DFT results

Within PBE, GaInNAs (space group P3m1) is found to have a lowest zone-center optical phonon frequency (negative if imaginary) of 88.41 cm⁻¹. the Pd-Ag compound Pd2Ag3 (space group P4/mmm) was studied in PET-OMat-S (machine-learned potential), where its lowest zone-center optical phonon frequency (negative if imaginary) equals 52.45 cm⁻¹. Within PBEsol, strontium calcium fluoride (SrCaF4) (space group P4/nmm) is found to have a lowest zone-center optical phonon frequency (negative if imaginary) of 81.52 cm⁻¹, an average high-frequency dielectric constant of 2.302, a mean long-wavelength refractive index of 1.517 and a birefringence n∥ − n⊥ relative to the optic axis of 0.002. AlCu (space group R-3m) (-1.2% uniaxial strain along [0001]) was studied in PW91, where its lowest zone-center optical phonon frequency (negative if imaginary) equals 174.7 cm⁻¹. indium gallium phosphide (In2Ga3P5) (space group R3m) was studied in SevenNet-l3i5 (machine-learned potential), where its lowest zone-center optical phonon frequency (negative if imaginary) equals 46.25 cm⁻¹. LiNbO3-type MgTiO3 (space group R3c) was studied in PBE, where its lowest zone-center optical phonon frequency (negative if imaginary) equals 235.0 cm⁻¹, its average high-frequency dielectric constant equals 5.035, its mean long-wavelength refractive index equals 2.244 and its birefringence n∥ − n⊥ relative to the optic axis equals -0.133. As measured, MgTiO3 (geikielite (hexagonal), R-3) has a refractive index of 2.19 (mean index). zirconium nitride (ZrN) (space group P6_3/mmc) (+0.5% uniaxial strain along [0001]) was studied in SevenNet-l3i5 (machine-learned potential), where its lowest zone-center optical phonon frequency (negative if imaginary) equals 167.8 cm⁻¹. bismuth bromide (BiBr) (space group C2/m) was studied in rVV10, where its lowest zone-center optical phonon frequency (negative if imaginary) equals 24.06 cm⁻¹.